When orthorhombic Ga2InB3AsSb5 (Pmm2, #25) is calculated with BEEF-vdW (remark: doubtful: it includes the strain energy of another functional's geometry), the energy of mixing from Ga2B4AsSb5 and Ga2In4AsSb5 in the Pmm2 structure is 114.0 meV/atom.